Simulation summary

CaB2O4-I (001) surface by DFT (r2SCAN) => IP 6.50 eV
Sc2Ni21B6 (Fm-3m) by DFT (r2SCAN) => net magnetization 0.04 μB/atom
Y2Te3 (100) surface (#70) by r²SCAN+rVV10 => IP 5.24 eV
ZrTiTe4 (P2/m) by r²SCAN+rVV10 => formation energy from the elements -0.93 eV per atom
Bi3ScS6 (R-3) by HSE06 with spin-orbit coupling => difference between the direct and fundamental band gaps (HSE06+SOC) 0.02 eV, spin–orbit lowering of the HSE06 gap Eg 0.56 eV
L21 GaMnCo2 (110) surface by RPBE (remark: on (110), next to Co and Mn) => E_ads(dissociated H2S, adjacent fragments, RPBE) -2.41 eV
CsBe4B3O9 (#62), H_{i} by derived from HSE06, and from the study of a defect (r²SCAN, against HSE06's band edges) => energy of formation of singly positively charged hydrogen with the Fermi energy at the hydrogen donor level 1.99 eV
Ca2AlCrO5 (Ima2) by DFT (r2SCAN) => highest magnetic moment on any atom 2.31 Bohr magnetons, Js 0.00 T, energetic preference for ferromagnetism over the lowest-lying alternative ordering -103 meV per magnetic atom
CaB2C6 (#191) by DFT (r2SCAN) => formation energy from the elements -0.22 eV per atom
FeCoB (Ima2) by DFT (r2SCAN) => highest magnetic moment on any atom 2.51 Bohr magnetons, Js 1.63 T, spin polarization ratio at the Fermi energy (absolute value) 60 %, energetic preference for ferromagnetism over the lowest-lying alternative ordering 141 meV per magnetic atom
Cd30Hg6O35Cl (#6), spin-paired calculation by DFT (r2SCAN) => calculated density 8.85 g/cm3, cohesive energy per atom 2.95 eV per atom, density of states at the Fermi level 0.022 per eV per atom
Ag2B2SeS3 (#5) by the study of doping limits (r²SCAN, against HSE06's band edges) => n-type Fermi-level limit below EC 1.74 eV